Simulation summary

With rev-vdW-DF2, we obtain for Ru(C6H6)/Ru(0001) a total net Bader charge summed over the adsorbate atoms of 0.21 e, a work function shift on adsorption at 1 adsorbate per 1.02 nm² of -1.20 eV and a largest harmonic frequency of the adsorbed species of 3112 cm⁻¹.

With RPBE//r2SCAN+rVV10, we obtain for the etch step (*Si)Si(OH)3 + HF(g) → *SiH + SiF(OH)3(g) (HF breaking the last Si-Si back bond; once the site has reacted with 2 H2O) on Si(111) terminated with one H per outermost Si atom (A = 1.15 nm² per surface cell) (remark: not checked against measurements) an E_ads of the reactant prior to reaction (more negative = stronger binding) of -0.29 eV, a reaction energy ΔE = E(separated products) − E(separated reactants) of -2.27 eV, a reaction energy from the separated reactants to the adsorbed products, before desorption of -2.02 eV and a desorption energy of the volatile product of -0.25 eV.

Calculations on bis(ethylcyclopentadienyl)ruthenium adsorbed on a full inhibitor layer of 1,3-dimethylimidazol-2-ylidene (bound by IMe + H* → C5H9N2*; 0.7 per nm²) on amorphous SiO2 with a methylated surface, used as a model of SiOCH, having 2.8 Si-CH3 and 1.4 OH per square nanometer (slab cell with a surface area of 1.45 nm²) with transition-state theory on ωB97M-V//r2SCAN+rVV10 (remark: not checked against measurements; one patch of a glass that a learned potential made; the slab may have a lower form; with estimated vibrations) yield an E_a(molecular desorption, 250 °C) in the Arrhenius rate law of 0.86 eV, a base-10 logarithm of the rate constant for desorption of the intact molecule in s⁻¹ at 150 °C of 8.0, a base-10 logarithm of the rate constant for desorption of the intact molecule in s⁻¹ at 250 °C of 9.9 and a base-10 logarithm of the rate constant for desorption of the intact molecule in s⁻¹ at 350 °C of 11.3.

Calculations on an isolated slab with 6 metal-atom layers built from bulk ferroelectric Pca21 HfO2 in the (001) orientation (polar axis c, 1×2 cell, with 2 × (OH⁻ added on the positive face and H⁺ added on the negative face), doped with 1 Ti for Hf per 52 Å² cell, dopants in the middle layers) with r2SCAN+rVV10 (remark: not checked against measurements) yield a dopant solution energy (rutile TiO2 consumed, monoclinic HfO2 formed) of 0.230 eV per Ti.

With DD-PBE0 on HSE06 geometries, we obtain for a B-on-Al substitution in AlN (aluminium nitride) (charge +1, spin 1/2, about Cs symmetry, nucleus: Al with 4 N at 1.86 to 1.88 Å, 1.88 Å from the atom with the most spin, mean of 2 alike) (remark: the sign means little, as η is near 1) a ²⁷Al quadrupolar coupling constant of -3.38 MHz.

Calculations on Mo(CH2CHCHCH2)3(g) + 3 CH3OH(g) → Mo(s) + 6 C2H4(g) + 3 HCHO(g) with rev-vdW-DF2 (remark: this method missed its lab check, putting depositions too far uphill) yield a ΔE_elec of reaction of 3.70 eV, a ΔG_rxn (200 °C, each gas at 1 bar) of -0.89 eV, a ΔG_rxn (300 °C, each gas at 1 bar) of -1.73 eV and a ΔG_rxn (400 °C, each gas at 1 bar) of -2.55 eV.

With scalar-relativistic r2SCAN, we obtain for a free pair of neutral titanium and xenon atoms (lowest state found, referenced to the free atoms) (remark: not checked against measurements) an E_int at R = 0.25 Å of 11878.6 eV, an E_int at R = 0.3 Å of 7644.2 eV, an E_int at R = 0.35 Å of 5167.6 eV, an E_int at R = 0.4 Å of 3641.6 eV, an E_int at R = 0.45 Å of 2655.1 eV and an E_int at R = 0.5 Å of 1961.9 eV.

Calculations on a Hf-on-Ga substitution in GaN (gallium mononitride) (defect charge of +1) with r2SCAN yield an on-site force constant of Hf along the softest direction of 27.2 eV/Å², an on-site IFC of Hf (intermediate axis) of 31.7 eV/Å² and an on-site force constant of Hf along the stiffest direction of 31.7 eV/Å².

Calculations on He_i migration in B31 nickel monosilicide (path: the lowest for long-range travel along one line) with PBEsol (remark: not checked against measurements) yield a diffusion energy barrier of 1.06 eV, a pressure derivative of the migration barrier, dE_m/dP of 3.4 Å³, a strain derivative of the migration barrier for biaxial strain in the (001) plane (tensile positive) of -30 meV/% and a strain coefficient of the migration energy under uniaxial tension along [100] of -22 meV/%.

Calculations on an H atom (neighbours Ga at 1.78 Å (which has 2 O), Zn at 1.80 Å (3 O), In at 2.23 Å (5 O); nearest O at 2.67 and 2.79 Å) at an O vacancy holding one H (charge 0; as H on metal; the missing O was bonded to 1 In, 1 Ga and 1 Zn; nearest metals Zn at 2.0 Å, Ga at 2.2 Å, In at 2.2 Å, Ga at 3.0 Å and Zn at 3.5 Å) in In-Ga-Zn oxide (amorphous, 2:1:1 metal atomic ratio) with r2SCAN (remark: a learned potential made the glass; the structure isn't a minimum in HSE06; it may ionize in a larger cell; this form is never the stable one in HSE06) yield an integrated s spin density within the atom's PAW sphere of 0.023 electrons.

With HSE06 ΔSCF on r2SCAN geometries, we obtain for Si on Zr's site next to a vacancy of O in monoclinic ZrO2 (P21/c) (charge +2, on the O site with 4 Zr at 2.15 to 2.27 Å and the O site with 3 Zr at 2.05 to 2.16 Å, atom: Zr with 6 O at 2.02 to 2.24 Å, 2.2 Å from the defect) (remark: such values missed their lab check, which had only other elements) a Zr 3d core-level shift relative to the perfect crystal of 0.66 eV.

Calculations on the gas-phase reaction Ti(CH3)2Cp2 → TiCp2 + C2H6 with r2SCAN+rVV10//PBE0-D3(BJ) (remark: not checked against measurements) yield a reaction enthalpy at 298 K of 36.6 kJ/mol.

With LAK, we obtain for hydrogen interstitial in an amorphous HfO2 capacitor stack with Pt(111) electrodes (distance to the outermost electrode plane 1.9 Å, interface 1, sheet density 9.9×10¹³ cm⁻²) (remark: one site in one model; run without spin; only its sign was checked against measurements) an electron Schottky barrier shift (positive if the effective work function rises) of -0.17 eV.

With RPBE ΔSCF on r2SCAN+rVV10 geometries, we obtain for a C atom (bonded to O and W, and to Ti of the surface) of intact adsorbed W(CO)6 on clean TiN(100) (adsorbed at an areal density of 0.86/nm²) (remark: its lab check passed, but had no case like this) a C 1s binding energy (referenced to the Fermi level, calibrated to one measured line) of 284.53 eV.

With ωB97M-V/SMD//B3LYP-D4 with no outer waters, we obtain for aqueous [Cu(C5H8NO2)(H2O)] (distorted T-shaped, singlet, ligand bound by 1 amine N and 1 carboxyl O; ligand, in any protonation state: L-prolinate) a highest occupied orbital eigenvalue ε_H of -8.270 eV, a lowest unoccupied MO energy (orbital may be spatially diffuse) of 0.630 eV, a Gibbs energy of solvation in a continuum solvent of -148.8 kJ/mol and a dipole magnitude of 15.16 D.

Calculations on CaTiO3 (perovskite) ((110) film at +2% biaxial strain, space group Pna21, pseudocubic axes a ≤ b) with PBEsol (remark: not checked against measurements) yield a lattice parameter a of 3.806 angstrom, a unit-cell dimension b of 3.806 angstrom, a cell length c of 3.880 angstrom, a unit-cell volume per formula unit (V/Z) of 56.16 Å³, a ⟨B–X–B⟩ angle (B = octahedral cation, X = bridging anion) of 153.6 ° and a maximum angular distortion of the unit cell from 90° of 2.2 °.

With r2SCAN, we obtain for Mn at the fcc Cu Σ13 (431)[-111] symmetric tilt boundary (one Cu atom replaced by solute per 0.98 nm² of GB, 3.1 Å from the boundary plane) (remark: this method missed its lab check) an energy change on moving the solute from a substitutional site in bulk Cu to the segregation site of -0.10 eV.

Calculations on a Ti-on-Hf substitution next to an O vacancy in baddeleyite-type hafnium(IV) oxide (charge -1, spin 1/2, on the O site with 3 Hf at a mean 2.08 Å, about C1 symmetry, nucleus: O with 2 Hf at 2.02 to 2.03 Å and 1 Ti at 2.06 Å, 2.06 Å from the atom with the most spin) with DD-PBE0 on HSE06 geometries yield an isotropic part of the ¹⁷O hyperfine tensor of 4.98 MHz, an anisotropic part b of the ¹⁷O hyperfine interaction (A∥ = a_iso + 2b) of -1.71 MHz, a ¹⁷O NQCC of 0.74 MHz and a Voronoi spin population of the atom of 0.007 electrons.

With ωB97M-V//ωB97X-D3(BJ), we obtain for gas-phase elimination of atomic chlorine from PtOCl⁺ yielding PtO⁺ (remark: not checked against measurements) a dissociation energy D_0 of 2.44 eV.

With HSE06-D3//r2SCAN+rVV10, we obtain for CH3F adsorbed on hydroxylated α-Al2O3(0001) with 15.3 × 10¹⁴ bridging OH per cm² (0.73 intact molecules per nm²) (remark: not checked against measurements) an electronic adsorption energy ΔE_ads, exothermic negative of -0.31 eV.

With LAK, we obtain for Li3Pd (Fm-3m) (relaxed using the r2SCAN functional) a v_F (Fermi-surface average) of 9.37 ×10⁵ m/s.

With scalar-relativistic r2SCAN, we obtain for a free pair of neutral silicon and tellurium atoms (lowest electronic state found, unrestricted calculation) an expectation value of the S² operator with the atoms 1.2 Å apart of 0.00, an expectation value of the S² operator with the atoms 1.3 Å apart of 0.00, an expectation value of the S² operator with the atoms 1.4 Å apart of 0.00, an expectation value of the S² operator with the atoms 1.5 Å apart of 0.00, an expectation value of the S² operator with the atoms 1.6 Å apart of 0.00 and an expectation value of the S² operator with the atoms 1.8 Å apart of 0.00.

Calculations on an O atom (bonded to 2 In and 2 Zn; 3.15 Å from the defect) at an O vacancy (charge 0; the missing O was bonded to 1 In, 1 Ga and 2 Zn; nearest metals Ga at 1.6 Å, In at 1.7 Å, Zn at 2.4 Å, Zn at 2.5 Å and Zn at 3.5 Å) in In-Ga-Zn oxide (amorphous, 4:1:1 metal atomic ratio) with LAK on r2SCAN geometries (remark: such values missed their lab check; a learned potential made the glass) yield a ¹⁷O NMR quadrupolar coupling parameter C_Q of -1.63 MHz.

Calculations on the initial uptake of dichlorobis(cyclopentadienyl)hafnium with no inhibitor on bare Pt(111) versus amorphous SiO2 with 4.1 OH per nm² (precursor at 10 Pa) with transition-state theory on r2SCAN+rVV10 (no better than guessing on published processes) (remark: this method missed its lab check on sticking probabilities; first steps on ideal surfaces, not a film's selectivity; one patch of a glass that a learned potential made; the reference surface relaxed to a lower form; the slab has a lower form; this approach missed its lab check on selectivity; uptake on Pt(111) may be too high; uptake on SiO2 may be too low) yield an orders of magnitude by which uptake on Pt(111) is faster than on SiO2 at 250 °C of 3.0 and an orders of magnitude by which uptake on Pt(111) is faster than on SiO2 at 350 °C of 3.6.